{"formula": "180° DW on (110) in tetragonal KNbO₃", "case": "-3% in-plane biaxial strain, polar axis out of plane", "xc": "r²SCAN+rVV10", "d_mean(K) inside a domain [angstrom]": 2.834, "d_mean(Nb) inside a domain [angstrom]": 1.923, "average bond length of K at the domain wall [angstrom]": 2.832, "average bond length of Nb at the domain wall [angstrom]": 1.924, "d_mean(K) at the domain-wall-motion transition state [angstrom]": 2.833, "d_mean(Nb) at the domain-wall-motion transition state [angstrom]": 1.954}
{"formula": "perovskite compound KTaO₃", "case": "(001) film, -2% epitaxial strain, P4mm structure", "xc": "r²SCAN+rVV10", "remark": "not checked against measurements", "average K–ligand bond length [angstrom]": 2.789, "minimum bond length around K [angstrom]": 2.756, "effective coordination number of K": 11.9, "maximum deviation of potassium from its ideal crystallographic position [angstrom]": 0.07, "average Ta–ligand bond length [angstrom]": 1.962, "minimum bond length around Ta [angstrom]": 1.907}